r²SCAN molecular dynamics gives the recoil ejection of H from the surface of β-Si₃N₄(0001) with OH and NH coverages of 6.0 and 6.0 nm⁻² (kick along the outward normal to the H atom, which has 1 H-O bond to the surface and lies 0.07 Å below the highest atom, 1.50 nm² cell at 0 K, one trajectory after a recoil of 7.51 eV) a maximum restoring force F_max on H of 5.39 eV/Å, a vertical distance risen by H at the point of strongest force of 1.23 angstrom, a zenith angle of the direction of travel as the ejected H clears the surface of 65 deg, an in-plane kinetic energy of H on leaving the surface of 1.71 eV, a lattice kinetic energy as the departing H atom clears the slab of 0.16 eV and a displacement of the most displaced slab atom as the hydrogen atom clears the surface of 0.31 angstrom.